amorphous indium-zinc oxide (2:1 In:Zn), O vacancy holding one H (charge 0; as H on metal; the missing O was bonded to 2 In and 1 Zn; nearest metals In at 2.1 Å, In at 2.2 Å, Zn at 2.8 Å, In at 3.5 Å and Zn at 3.7 Å) / r2SCAN (remark: not checked against measurements; a learned potential made the glass; it may ionize in a larger cell; this form is never the stable one in HSE06) / square root of the second central moment of the full EPR spectrum due to In, Ga and H hyperfine interactions 497.5 mT / rms EPR linewidth ΔB_rms (whole pattern, In, Ga and H hyperfine structure, top-contributing nucleus left out) 29.3 mT / spin delocalization (participation ratio, fraction of the ~170-atom cell) 0.035
isolated Rh adatom on Rh(111) with 0.25 ML S / PBEsol (remark: the added element's arrangement is assumed) / adatom–S bond length (shortest) at the most stable site 2.35 angstrom / height above the topmost atom of the clean surface at the most stable adsorption site 0.38 angstrom / Bader partial charge at the energetically preferred site 0.17 e / adatom spin moment magnitude (Hirshfeld) at the preferred adsorption site 0.00 Bohr magnetons
a parallel bilayer of CdCl2 in AbC AbC stacking, sites lettered from the bottom, anions in capitals / HSE06 on r2SCAN+rVV10 geometries (remark: not checked against measurements) / theoretical bandgap energy 5.2 eV
Ru(acac)2(CO)2* → Ru(acac)2(CO)* + CO* on Al-modified Ru(0001) (Al coverage 13.2 nm⁻²), 1.59 nm² cell, acac: acetylacetonate / harmonic transition-state theory on r2SCAN+rVV10//rev-vdW-DF2 (remark: the same calculation in rev-vdW-DF2 missed its lab check on clean surfaces' barriers; the barrier may be far too high, as the path may not begin at the reactant's lowest pose; the surface itself rearranges; the search may have missed a lower arrangement of the layer; may be too fast, as any rise to the separated fragments isn't counted) / common logarithm of the reaction probability per molecule striking the surface from the gas at 300 °C 0.0
platinum (space group #225), tensile axis ∥ [100], all other σij = 0 / r2SCAN (remark: a lower, probably false magnetic state was set aside; past the first instability in r2SCAN) / lowest phonon frequency at 7.5% tensile strain (small-supercell wavevectors, translational modes excluded, negative if imaginary) 1.45 THz / lowest phonon frequency at 10% tensile strain (small-supercell wavevectors, translational modes excluded, negative if imaginary) 1.08 THz / lowest phonon frequency at 15% tensile strain (small-supercell wavevectors, translational modes excluded, negative if imaginary) -1.83 THz / lowest phonon frequency at 25% tensile strain (small-supercell wavevectors, translational modes excluded, negative if imaginary) -3.21 THz
amorphous indium-zinc oxide (1:2 In:Zn), hydroxyl's O at interstitial H (charge -1; with two electrons trapped on metals) / r2SCAN (remark: such values missed their lab check; a learned potential made the glass; most sites may ionize in a larger cell; most sites include a lasting rearrangement of the glass; most sites are probably less stable than at charge +1) / mean absolute nuclear quadrupole coupling constant C_Q of oxygen-17 across 29 sites 5.53 MHz / lower end of the range of ¹⁷O C_Q magnitudes across 29 sites 2.88 MHz / ¹⁷O NMR quadrupolar coupling magnitude abs(C_Q), highest of 29 sites 7.54 MHz / site-to-site variation in the absolute ¹⁷O quadrupole coupling constant C_Q (1σ, 29 sites) 1.21 MHz / mean absolute nuclear quadrupole coupling constant C_Q of oxygen-17 across the 5 sites bonded to 2 indium and 1 zinc neighbours 4.75 MHz / mean absolute nuclear quadrupole coupling constant C_Q of oxygen-17 across the 4 sites bonded to 1 indium and 1 zinc neighbours 6.04 MHz
amorphous In-Ga-Zn oxide (In:Ga:Zn = 1:4:1), O atom (bonded to 1 In and 2 Ga at 1.84 to 2.16 Å), defect-free, quenched sample 5 / HSE06 on r2SCAN geometries (remark: such values missed their lab check; a learned potential made the glass) / NQCC C_Q for ¹⁷O 6.33 MHz
amorphous indium-zinc oxide (5:1 In:Zn), O atom (bonded to 2 In and 2 Zn; 3.72 Å from the defect) at an O vacancy holding two H (charge +2; as one H on metal and a hydroxyl; the missing O was bonded to 3 In; nearest metals In at 2.0 Å, In at 2.1 Å, In at 2.3 Å, Zn at 3.4 Å and In at 3.6 Å) / HSE06 on r2SCAN geometries (remark: such values missed their lab check; a learned potential made the glass) / NQCC C_Q for ¹⁷O -1.59 MHz
reaction Mo((CH3)3CNH)((CH3)3CN)N* → Mo((CH3)3CN)2N* + H* on Mo/N-terminated β-Mo2N(001) / RPBE//rev-vdW-DF2 (remark: the program warned about an electronic state; the barrier may be far too high, as the path may not begin at the reactant's lowest pose) / forward activation barrier from the adsorbed reactant 1.42 eV
a-InGaZnO4 obtained at a quenching rate of 3 K ps⁻¹, In atom (bonded to 6 O; 3.40 Å from the defect) at an O vacancy with one H 4.4 Å away (charge +1; as H on metal; the missing O was bonded to 2 Ga and 1 Zn; the metals nearest to the vacant site are Ga at 1.8 Å, Ga at 2.0 Å, Zn at 2.7 Å, Zn at 2.9 Å and Zn at 3.2 Å) / r2SCAN (remark: not checked against measurements; a learned potential made the glass; without the cell's charged background, about 0.2 eV higher per unit of positive charge; with the core hole its sign may differ) / ΔEB(In 1s, initial state) with respect to the pristine-film In average -0.13 eV / initial-state In 1s core-level binding energy shift relative to the same atom in the defect-free structure 0.03 eV
TiN(100) clean surface, reaction SiH2(NHtBu)2 → SiH2(NHtBu)* + NHtBu* (dissociative adsorption), lateral cell area of 1.16 nm² / r2SCAN+rVV10 (remark: its electronic state is in doubt; the saddle may be that of another motion) / zero-point energy correction to the activation energy from the adsorbed state -0.07 eV / ZPE(TS) − ZPE(separated reactants) -0.01 eV
Ti substituting for Si at the (111) twin boundary in MnP-type NiSi, one solute atom per 1.14 nm² / PBEsol (remark: not checked against measurements; the cut leaves faces that lie above the crystal's plain ones) / change in ideal work of separation per segregant atom, Rice-Wang thermodynamic model, segregant remaining at its as-fractured site (negative if embrittling) -0.22 eV
α-Al2O3 (space group R-3c), Tc on Al's site, charge +3, spin 1/2, about C1 symmetry, nucleus: Al with 6 O at 1.84 to 1.95 Å, 3.35 Å from the atom with the most spin / r2SCAN on HSE06 geometries (remark: the sign means little, as η is near 1) / ²⁷Al quadrupolar coupling constant -2.73 MHz
GaSb (space group F-43m) doped with Zn to 1.1×10²¹ cm⁻³ (6.25% substitution of Ga), periodic doping, neutral charge state, lattice vectors held at pristine r2SCAN+rVV10 values, SOC off / TASK on r2SCAN geometries (remark: not checked against measurements) / Fermi energy measured down from the top of the valence band in the dopant-free host with as many holes and a uniform neutralizing background 0.413 eV
elementary step AlH(CH3)2* → Al(CH3)2* + H* on RhAl(110) (Al/Rh termination, CH3 precoverage 7.9 nm⁻²), lateral cell area: 1.01 nm² / harmonic transition-state theory on RPBE//rev-vdW-DF2 (remark: the surface itself rearranges; the layer rearranges into a higher form than its reference, and a lower one may exist; any barrier to entering the layer is left out) / log10 of the probability of reaction per impinging gas molecule at 300 °C, provided the layer does not block it -17.8
substitutional fluorine impurity (F_O) in an amorphous oxide of Ga and Zn in the atomic ratio 5:1, O site originally coordinated by three Ga atoms at 1.84, 1.88 and 1.90 Å / r2SCAN (remark: a learned potential made the glass; not checked against measurements; one site in one model) / V_O filling energy per ½F2 (charge 0 vacant, +1 occupied, εF at the CBM, negative if energy is released) -4.34 eV / V_O filling energy per ½F2 (charge +2 vacant, +1 occupied, εF at the CBM, negative if energy is released) -5.16 eV
the N-terminated rock-salt TaN(111) / MnP-type NiSi(010) junction, listed from the bottom up, matched at 10:3 surface cells, strained by up to 1.7%, each crystal's close-packed rows turned from the last one's by 7° / r2SCAN (remark: an idealized interface; a layer is distorted or partly rebuilt) / interlayer spacing (between the lower TaN and the upper NiSi) 1.53 Å / shortest Ta–Ni distance across the lower TaN/upper NiSi interface 2.59 angstrom
amorphous indium-gallium oxide (1:1 In:Ga), O atom (bonded to 2 In and 1 Ga; 3.33 Å from the defect) at an O vacancy holding two H (charge +2; as one H on metal and a hydroxyl; the missing O was bonded to 3 In and 1 Ga; nearest metals In at 2.0 Å, In at 2.2 Å, Ga at 2.4 Å, In at 2.8 Å and In at 3.8 Å) / r2SCAN (remark: not checked against measurements; a learned potential made the glass; without the cell's charged background, about 0.2 eV higher per unit of positive charge; with the core hole its sign may differ) / ΔEB(O 1s, initial state) with respect to the pristine-film O average 0.06 eV / initial-state O 1s core-level binding energy shift relative to the same atom in the defect-free structure -0.04 eV
HCl* + O* → OH* + Cl* on the mixed silicon–titanium-terminated (0001) surface of Ti5Si3 / r2SCAN+rVV10//rev-vdW-DF2 (remark: not checked against measurements; run without spin, with rev-vdW-DF2's change with spin added; the program warned about an electronic state; an adsorbed atom has sunk below the surface) / reaction energy for separately adsorbed reactants and products -1.37 eV
quartz (silicon(IV) oxide) (space group #154), hafnium-nitrogen pair (Hf_Si–N_O), charge +2, spin 1/2, about C1 symmetry, nucleus: Si with 3 O at 1.58 to 1.70 Å and 1 N at 1.80 Å, 1.8 Å from the atom with the most spin / r2SCAN on HSE06 geometries (remark: the isotropic part lacks core polarization) / Fermi-contact hyperfine coupling a for silicon-29 17.3 MHz / ²⁹Si anisotropic HFCC A_aniso (A∥ = A_iso + 2A_aniso) -1.50 MHz
antimonselite (antimony(III) selenide), antimony-site gold, Wyckoff 4c, CN = 6 (Se), d_avg = 2.95 Å / DD-RSH-CAM (remark: a charge may not be stable) / 0–0 transition energy for electron capture starting from charge state -1 0.74 eV
the aqueous cleavage of the Y-O bond of YCl2(H2O)-OY(OH)2(H2O) (a cluster model of Y2O3) by H3PO4, 3 further explicit waters, etchant at 1 mol/L, a path on which the metal first binds the new group / ωB97M-V/SMD//B3LYP-D4 (remark: this method missed its lab check; includes the metal's uptake of water; the metal may hold too few waters; forms with a further bridge, which can be much lower, were left out) / Eel(TS2, Y–O forming) − Eel(separated reactants) -254.6 kJ mol⁻¹ / electronic energy of the second reaction intermediate referenced to the free reactants (before bond cleavage, metal bearing a new non-water ligand) -277.9 kJ mol⁻¹ / ΔEel of the H-transfer transition state TS3 vs. separated reactants -232.6 kJ mol⁻¹
Co substituting for Sc at the Σ3 (112)[1-10] symmetric tilt grain boundary of L1₂ Al3Sc, solute coverage of 0.61 nm⁻² / PBEsol + Landauer transport (remark: the same calculation in r2SCAN missed its lab check on pure metals' clean boundaries; may not be converged) / change in specific resistance relative to the clean grain boundary 0.18 fΩ m² / Sharvin-corrected specific resistance 1.91 fΩ m² / mean electron reflectance 51.9 % / G/A (Landauer) 0.2714 ×10¹⁵ S/m²
the gas-phase dissociative ionization e⁻ + P(NEtMe)2(OH) → P(NEtMe)2⁺ + OH + 2 e⁻ / r2SCAN-D4//ωB97X-D3(BJ) (remark: not checked against measurements) / thermochemical threshold at 0 K 9.32 eV